First-principles data

Within harmonic transition-state theory on RPBE//rev-vdW-DF2, SiH2I2(ads) → SiHI2(ads) + H(ads) on Si-terminated CoSi2(111), PF3-precovered at 1.8 nm⁻² (lateral cell area: 1.12 nm²) (remark: any barrier to entering the layer is left out) is found to have a log10 of the reactive sticking probability at 300 °C, assuming no blocking by the layer of -11.7.
Within harmonic transition-state theory on optB88-vdW//rev-vdW-DF2, the dissociation of adsorbed Mo(N(CH3)2)4 into adsorbed Mo(N(CH3)2)3 and adsorbed N(CH3)2 on Mo(110) carrying 11.4 Si atoms per nm² (lateral cell area: 1.75 nm²) (remark: the same calculation in rev-vdW-DF2 missed its lab check on clean surfaces' barriers; the surface itself rearranges; DFT didn't follow the whole path; may be too fast, as any rise to the separated fragments isn't counted) is found to have a log10 of the probability of reaction per surface impingement from the gas at 300 °C of 0.0.
the reaction Ir(CH2CHCHCH2)(Cp)* → Ir(Cp)* + CH2CHCHCH2* on Ir(111) precovered with 5.6 NH per nm² (lateral cell area: 1.61 nm²) was studied in harmonic transition-state theory on optB88-vdW//rev-vdW-DF2 (remark: the same calculation in rev-vdW-DF2 missed its lab check on clean surfaces' barriers; the layer has a lower arrangement that the search missed; counts from the reactant's rearranged layer; the top may be too high, as its layer is in a higher form than the reactant's; the search may have missed a lower arrangement of the layer; DFT didn't follow the whole path; may be too fast, as any rise to the separated fragments isn't counted), where its log10 of the reactive sticking probability at 300 °C, assuming no blocking by the layer equals -14.8.
the bond scission step SiHCl3* → SiHCl2* + Cl* on the Ni/Si-terminated (111) facet of NiSi decorated with Ni adatoms at 7.8 nm⁻² (lateral cell area: 1.16 nm²) was studied in harmonic transition-state theory on r²SCAN+rVV10//rev-vdW-DF2 (remark: the same calculation in rev-vdW-DF2 missed its lab check on clean surfaces' barriers; only an estimate, as no saddle converged), where its log10 of the probability of reaction per surface impingement from the gas at 300 °C equals 0.0.
Within harmonic transition-state theory on rev-vdW-DF2, H2O2* → 2 OH* at an Rh(111) surface covered beforehand by 1.9 (EtCp) per square nanometre (lateral cell area: 1.57 nm²) (remark: this method missed its lab check on clean surfaces' barriers; any barrier to entering the layer is left out) is found to have a log10 of the reactive sticking probability at 300 °C, assuming no blocking by the layer of 0.0.
the reaction ScCp2Cl* → ScCp2* + Cl* on Al/Sc-terminated Al3Sc(111) precovered with 2.5 (Cp) per nm² (lateral cell area: 2.03 nm²) was studied in harmonic transition-state theory on optB88-vdW//rev-vdW-DF2 (remark: the same calculation in rev-vdW-DF2 missed its lab check on clean surfaces' barriers; the surface itself rearranges; any barrier to entering the layer is left out; may be too fast, as any rise to the separated fragments isn't counted), where its log10 of the reactive sticking probability at 300 °C, assuming no blocking by the layer equals -2.0.
Si2Cl6* → 2 SiCl3* on Si-terminated NiSi2(111) with 5.2 CH2CHCH2/nm² preadsorbed (lateral cell area: 1.15 nm²) was studied in harmonic transition-state theory on rev-vdW-DF2 (remark: this method missed its lab check on clean surfaces' barriers; the layer has a lower arrangement that the search missed; the barrier may be too high, as the path starts above the reactants' lowest state; the surface itself rearranges; the layer rearranges into a higher form than its reference, and a lower one may exist; the search may have missed a lower arrangement of the layer; the barrier may be too low, as DFT didn't follow the whole path; may be too fast, as any rise to the separated fragments isn't counted), where its log10 of the reactive sticking probability at 300 °C, assuming no blocking by the layer equals -56.5.
the reaction SiH3Cl* → SiH3* + Cl* on Si-terminated tetragonal WSi2(112) precovered with 14.5 Si per nm² (1.24 nm² cell) was studied in harmonic transition-state theory on rev-vdW-DF2 (remark: this method missed its lab check on clean surfaces' barriers; the search may have missed a lower arrangement of the layer), where its log10 of the probability of reaction per surface impingement from the gas at 300 °C equals -3.3.